Simulation summary

## cadmium aluminate (space group P2_1/m, #11), under biaxial strain of -2% in the (001) plane
r²SCAN results
remark: doubtful
mh* (harmonic average over directions): 0.966 m₀

## PtPd2Au (space group P4/mmm, #123), under biaxial strain of +1% in the (001) plane
rMS-RPBEl results
remark: doubtful
energy difference ΔE with respect to the unstrained lattice: 1.262 meV/atom

## FrLi3S2 (space group P-3m1, #164)
vdW-DF2 results
remark: without LO-TO splitting
ω_max(Γ): 649 cm-1

## CuAgNiSn2 (space group P3m1, #156)
MACE-MPA-0 (machine-learned potential) results
remark: without LO-TO splitting
ω_max(Γ): 185 cm-1

## In4Al3Sb7 (space group R3m, #160), R3m ordering, 14% unlike pairs
GGA-PBEsol results
ΔEf: -0.07 eV atom⁻¹

## Ti3WCu3 (space group R3m)
GGA-PBEsol results
ΔEf: 0.14 eV atom⁻¹

## Ta3NbW2C3 (space group P3m1, #156), P3m1 ordering, 25% unlike pairs
mBEEF results
remark: doubtful: it includes the strain energy of another functional's geometry
total energy minus that of the P3m1 configuration in which 0% of pairs are unlike: -15.77 meV/atom

## KTlHg2Sb2 (space group P-3m1, #164)
vdW-DF2 results
remark: without LO-TO splitting
ω_max(Γ): 101 cm-1